Calculated properties

* CsInSb4 (Fdd2, #43): r²SCAN+rVV10 net magnetization 0.0 μB per atom
* Li4LuMgP3 (R3m, #160): HSE N_v*K* (electrons, HSE06) 7.1, HSE06 electron effective mass along the lightest direction 0.33 mₑ, HSE06 electron effective mass along the heaviest direction 2.03 mₑ, HSE06 minimum direct CB1–CB2 splitting near the CBM 1.13 eV, assured N_v*K* for electrons (HSE06) 7.1, assured DOS mass m_d* for electrons from HSE06 1.70 mₑ